Calculated properties

Mg5Zn4 in I4/mmm, (100) surface, 17.5 Å film; DFT-HSE06; calculated band gap: 0.0 eV
Al5Ni2Ti in I4/mmm; DFT-HSE06; calculated band gap: 0.0 eV
AgAu2(001) in I4/mmm, 18.4 Å film; optB86b-vdW; calculated band gap: 0.0 eV
Ga2AuBa(001) in Cmcm, 3.6 Å film; DFT-PBEsol; calculated band gap: 0.0 eV